Calculated properties

An O atom (bonded to 4 Zn; to 3 Zn without the defect; 3.35 Å from the defect) at an O vacancy holding one H (charge -1; as H on metal; the missing O was bonded to 1 In and 3 Zn; nearest metals Zn at 1.7 Å, Zn at 1.9 Å, In at 2.1 Å, Zn at 2.6 Å and Zn at 2.9 Å) in amorphous In-Zn-O with In:Zn = 1:5 was studied in LAK on r²SCAN geometries (remark: such values missed their lab check; a learned potential made the glass; it may ionize in a larger cell; metals trap two of the electrons, and in HSE06 such forms are almost never as stable as charge +1), where its C_Q (e²qQ/h) of ¹⁷O equals -2.64 MHz.
Within LAK on r²SCAN geometries, an O atom (bonded to 1 Ga and 2 Zn at 1.84 to 1.93 Å) in amorphous Ga-Zn oxide (Ga:Zn = 2:1) (defect-free, quenched sample 8) (remark: such values missed their lab check; a learned potential made the glass) is found to have a C_Q (e²qQ/h) of ¹⁷O of 4.66 MHz.
Within HSE06 on r²SCAN geometries, an O atom (bonded to 3 Ga; 4.00 Å from the defect) at an O vacancy with one H 3.9 Å away (charge +1; as H on metal; the missing O was bonded to 3 Ga; the metals nearest to the vacant site are Ga at 1.8 Å, Ga at 2.1 Å, Ga at 2.4 Å, Ga at 2.9 Å and Ga at 3.2 Å) in amorphous Ga-Zn-O with Ga:Zn = 5:1 (remark: such values missed their lab check; a learned potential made the glass) is found to have a C_Q (e²qQ/h) of ¹⁷O of -4.82 MHz.
An O atom (bonded to 3 In and 1 Ga; 3.97 Å from the defect) at interstitial H (charge -1; as H on metal; nearest metals In at 1.8 Å, In at 2.1 Å, In at 3.1 Å, Ga at 3.3 Å and Ga at 3.3 Å) in amorphous In-Ga-O with In:Ga = 1:1 was studied in LAK on r²SCAN geometries (remark: such values missed their lab check; a learned potential made the glass; usually not the lowest form at this charge; includes a lasting rearrangement of the glass), where its C_Q (e²qQ/h) of ¹⁷O equals 2.42 MHz.
Within LAK on r²SCAN geometries, an O atom (bonded to 1 In, 1 Ga and 2 Zn; 2.79 Å from the defect) at an O vacancy with one H 2.6 Å away (charge -1; as H on metal; the missing O was bonded to 2 In and 2 Zn; the metals nearest to the vacant site are In at 1.6 Å, In at 1.9 Å, Zn at 2.6 Å, Zn at 2.7 Å and Zn at 2.9 Å) in a-In–Ga–Zn–O with cation ratio In:Ga:Zn = 5:1:6 (remark: such values missed their lab check; a learned potential made the glass; it may ionize in a larger cell; metals trap two of the electrons, and in HSE06 such forms are almost never as stable as charge +1) is found to have a C_Q (e²qQ/h) of ¹⁷O of -1.78 MHz.
An O atom (bonded to 4 In; 3.53 Å from the defect) at an O vacancy holding one H (charge +1; as H on metal; the missing O was bonded to 3 In; nearest metals In at 2.1 Å, In at 2.3 Å, In at 2.4 Å, Zn at 3.1 Å and In at 3.8 Å) in amorphous In-Zn oxide (In:Zn = 5:1) was studied in r2SCAN meta-GGA (remark: such values missed their lab check; a learned potential made the glass; the sign means little, as η is near 1), where its C_Q (e²qQ/h) of ¹⁷O equals -1.29 MHz and its ηQ equals 0.99.
Within LAK on r²SCAN geometries, an O atom (bonded to 1 Ga and 2 Zn; 2.47 Å from the defect) at interstitial H (charge -1; as H on metal; nearest metals Zn at 1.6 Å, Zn at 1.7 Å, Zn at 2.0 Å, Zn at 2.7 Å and Zn at 3.4 Å) in amorphous Ga-Zn oxide (Ga:Zn = 1:2) (remark: such values missed their lab check; a learned potential made the glass; usually not the lowest form at this charge) is found to have a C_Q (e²qQ/h) of ¹⁷O of 4.39 MHz.
Within HSE06 on r²SCAN geometries, an O atom (bonded to 3 Ga; 3.19 Å from the defect) at an O vacancy holding one H (charge +1; as H on metal; the missing O was bonded to 3 Ga; nearest metals Ga at 1.8 Å, Ga at 2.2 Å, Ga at 2.3 Å, Ga at 3.1 Å and Ga at 3.6 Å) in am-Ga2O3 (remark: such values missed their lab check; a learned potential made the glass) is found to have a C_Q (e²qQ/h) of ¹⁷O of 3.88 MHz.
An O atom (bonded to 4 Zn at 1.98 to 2.10 Å) in amorphous In-Ga-Zn oxide (In:Ga:Zn = 2:1:3) (defect-free, quenched sample 4) was studied in r²SCAN with semicore states (remark: such values missed their lab check; a learned potential made the glass), where its C_Q (e²qQ/h) of ¹⁷O equals -3.27 MHz.
An O atom (bonded to 1 In and 2 Ga at 1.88 to 2.14 Å) in amorphous In-Ga-O with In:Ga = 1:5 (pristine structure from quench run 8) was studied in r²SCAN with semicore states (remark: such values missed their lab check; a learned potential made the glass), where its C_Q (e²qQ/h) of ¹⁷O equals 5.42 MHz.
An O atom (of a hydroxyl; neighbours Ga at 2.04 Å (which has 5 O), In at 2.23 Å (6 O), In at 2.32 Å (6 O); H at 0.969 Å; 0.97 Å from the defect) at interstitial H (charge -1; as a hydroxyl; nearest metals Ga at 2.5 Å, In at 2.7 Å, In at 2.9 Å, In at 2.9 Å and In at 3.0 Å) in a-In–Ga–Zn–O with cation ratio In:Ga:Zn = 3:2:1 was studied in r2SCAN meta-GGA (remark: such values missed their lab check; a learned potential made the glass; it may ionize in a larger cell; metals trap two of the electrons, and in HSE06 such forms are almost never as stable as charge +1; includes a lasting rearrangement of the glass), where its C_Q (e²qQ/h) of ¹⁷O equals -6.73 MHz and its ηQ equals 0.55.
An O atom (bonded to 1 In and 2 Ga; 2.93 Å from the defect) at an O vacancy (charge +2; the missing O was bonded to 1 Ga and 3 Zn; nearest metals Zn at 2.2 Å, Zn at 2.3 Å, Zn at 2.3 Å, Ga at 2.7 Å and Zn at 3.2 Å) in amorphous In-Ga-Zn oxide (In:Ga:Zn = 1:1:2) was studied in r2SCAN meta-GGA (remark: such values missed their lab check; a learned potential made the glass), where its C_Q (e²qQ/h) of ¹⁷O equals 5.16 MHz and its ηQ equals 0.44.
An O atom (bonded to 1 In and 2 Ga; 2.60 Å from the defect) at an O vacancy holding one H (charge -1; as H on metal; the missing O was bonded to 2 Ga and 1 Zn; nearest metals Zn at 1.6 Å, Ga at 1.7 Å, Ga at 1.9 Å, Ga at 3.2 Å and Ga at 3.2 Å) in amorphous In-Ga-Zn oxide (In:Ga:Zn = 1:4:1) was studied in r2SCAN meta-GGA (remark: such values missed their lab check; a learned potential made the glass; metals trap two of the electrons, and in HSE06 such forms are almost never as stable as charge +1), where its C_Q (e²qQ/h) of ¹⁷O equals 2.84 MHz and its ηQ equals 0.84.
An O atom (bonded to 4 In; 3.32 Å from the defect) at an O vacancy (charge 0; the missing O was bonded to 4 In; nearest metals In at 1.9 Å, In at 2.0 Å, In at 2.4 Å, In at 2.5 Å and In at 3.6 Å) in am-In2O3 was studied in HSE06 on r²SCAN geometries (remark: such values missed their lab check; a learned potential made the glass; it may ionize in a larger cell), where its C_Q (e²qQ/h) of ¹⁷O equals 1.51 MHz.
Within r2SCAN meta-GGA, an O atom (bonded to 3 In and 1 Ga; 3.68 Å from the defect) at an O vacancy (charge +2; the missing O was bonded to 3 In and 1 Ga; nearest metals In at 2.1 Å, Ga at 2.4 Å, In at 2.5 Å, In at 2.7 Å and Ga at 3.3 Å) in amorphous In-Ga-O with In:Ga = 3:1 (remark: such values missed their lab check; a learned potential made the glass) is found to have a C_Q (e²qQ/h) of ¹⁷O of 2.14 MHz and a ηQ of 0.36.
An O atom (bonded to 1 Ga and 2 Zn; 2.60 Å from the defect) at interstitial H (charge -1; as H on metal; nearest metals Zn at 1.7 Å, Ga at 1.8 Å, Zn at 2.6 Å, Ga at 2.7 Å and Zn at 2.7 Å) in amorphous Ga-Zn oxide (Ga:Zn = 1:1) was studied in LAK on r²SCAN geometries (remark: such values missed their lab check; a learned potential made the glass; usually not the lowest form at this charge; the sign means little, as η is near 1), where its C_Q (e²qQ/h) of ¹⁷O equals -3.14 MHz.